Simulation summary

Sc2InAuO6 [P-1] by r²SCAN+D3(BJ) -> calculated band gap 2.24 eV
tetragonal SrMgPtGe2 [#119], +1.5% biaxial strain in the (001) plane by DFT-r2SCAN -> lowest optical phonon frequency at Γ (imaginary shown as negative) 64.00 cm⁻¹
rhombohedral Hf2PS2 [#166] by DFT (LDA) -> electronic density of states near the Fermi level (within about 0.2 eV) 0.312 states/eV per atom
tetragonal ordered KBaAs0.5P0.5 [#115] by PET-OMat-S (machine-learned potential) -> C44 6.64 GPa, isotropic Poisson ratio (VRH) 0.320, speed of sound (longitudinal, polycrystalline) 3.338 km s⁻¹, polycrystalline shear wave velocity 1.719 km s⁻¹, elastic-constant Debye temperature T_D 168.7 K
cubic NiAlGe [#216], at 4 GPa by r²SCAN+SOC -> electronic density of states near the Fermi level (within about 0.2 eV) 0.323 states/eV per atom, ⟨v_F⟩ 9.266 10⁵ m/s
Cd3Al2GaSb3Te3 [Cm] by PET-MAD-S 1.6 (machine-learned potential) -> formation enthalpy -0.39 eV per atom
hexagonal WCo5 [#189] by PET-OMat-S (machine-learned potential) (remark: without LO-TO splitting) -> highest-frequency Γ mode without LO–TO splitting 265 cm⁻¹
Nb6C2O3N [Cm] by DFT-r2SCAN -> calculated band gap 0.00 eV
trigonal TlSiTe3 [#162] by DFT-HSE06 -> calculated band gap 0.00 eV
monoclinic Ga2AlB3N2Sb4 [#8] by DFT-PBEsol (remark: without LO-TO splitting) -> highest-frequency Γ mode without LO–TO splitting 1157 cm⁻¹
trigonal ordered BaAl0.5In1.5O4 [#143] by DFT-r2SCAN (remark: doubtful: the cell and its end members may not have kept one structure) -> mixing energy relative to BaAl2O4 and BaIn2O4 in the P6322 structure 12.43 meV per atom
Li2MgH4 [I4/mmm] by DFT (LDA) -> calculated smallest valence-to-conduction band gap at the same k-point 3.801 eV
rhombohedral ordered Ga0.6Al0.4As0.8Sb0.2 [#160] by DFT-PBEsol (remark: without LO-TO splitting) -> highest-frequency Γ mode without LO–TO splitting 363 cm⁻¹
orthorhombic NaBa2TaO5 [#71] by DFT-r2SCAN -> lowest optical phonon frequency at Γ (imaginary shown as negative) -118.0 cm⁻¹, average ε_∞ 3.830, orientationally averaged refractive index in the long-wavelength limit 1.957
trigonal ordered Sn1.5Si1.5Pb [#156] by PET-OMat-S (machine-learned potential) -> volume per atom 31.6 Å^3/atom
hexagonal Zr3Ag3Cu2 [#189] by DFT-PBEsol -> ρ_calc 8.509 g cm⁻³, ⟨d_NN⟩ 2.709 Å, a-axis length 7.035 Å, c-axis lattice parameter 3.298 Å, mean distance between the silver site and the 10 closest atoms 2.925 Å
tetragonal B2NP [#115] by LAK -> hole effective mass (harmonic mean over directions) 0.320 m_0
orthorhombic Ba2Ta2O7 [#63], at 20 GPa by HISS+SOC -> calculated smallest valence-to-conduction band gap at the same k-point 4.015 eV
Cd4SnSe5 [I4/mmm], +1% uniaxial strain along [110] by DFT-HSE06 -> volume per atom 23.9 Å^3/atom
VTaP2 [P-3m1], on the lattice of VWP2 by PET-OMat-S (machine-learned potential) -> lowest optical phonon frequency at Γ (imaginary shown as negative) 196.6 cm⁻¹
tetragonal Cu2CdSnTe4 [#121], -0.8% uniaxial strain along [001] by revPBE0 -> volume per atom 31.0 Å^3/atom
1T-TiS2, +2.25% shear strain between [11-20] and [1-100] by rVV10 -> lowest optical phonon frequency at Γ (imaginary shown as negative) 104.5 cm⁻¹
Ga3Al2P4As [R3m] by DFT-PBEsol -> C13 41.06 GPa, C33 165.3 GPa, C44 42.19 GPa, isotropic Poisson ratio (VRH) 0.255, Vickers hardness (empirical model) 7.255 GPa, speed of sound (longitudinal, polycrystalline) 6.286 km s⁻¹
rhombohedral LuScCS [#160] by HSE12s (remark: doubtful) -> calculated smallest valence-to-conduction band gap at the same k-point 1.052 eV
monoclinic Mg4GeSe3S2 [#8] by HISS -> calculated band gap 1.68 eV
cubic RhPdCuAl [#216], +3% biaxial strain in the (111) plane, other dimensions held by PET-OMAD-S (machine-learned potential) (remark: without LO-TO splitting) -> highest-frequency Γ mode without LO–TO splitting 281 cm⁻¹
YRu [Pm-3m] by PBEsol+DMFT -> calculated band gap 0.00 eV
cubic YAu2In [#225], on the lattice of ZrAu2In by DFT-r2SCAN (remark: without LO-TO splitting) -> highest-frequency Γ mode without LO–TO splitting 176 cm⁻¹
tetragonal ordered Hf0.5Zr0.5RuSb [#115], -1.2% uniaxial strain along [110] by HSEsol -> volume per atom 20.1 Å^3/atom
Ta5VN6 [P-6] by DFT-PBEsol -> lowest optical phonon frequency at Γ (imaginary shown as negative) 149.6 cm⁻¹
orthorhombic Ti3Mn [#71], at 1.5 GPa by PET-OMAD-S (machine-learned potential) -> volume per atom 14.4 Å^3/atom
tetragonal TaPt8 [#139], -0.8% uniaxial strain along [100] by DFT-PBEsol -> electronic density of states near the Fermi level (within about 0.2 eV) 0.857 states/eV per atom, strain energy 0.870 meV per atom, tension-positive uniaxial stress -2.251 GPa